Calculated properties

DFT-PBEsol predicts that Ga3PAs2 (P3m1) (uniaxial strain ∥ [1-100]: -1%) has a conduction-band effective mass of 0.12 m_e.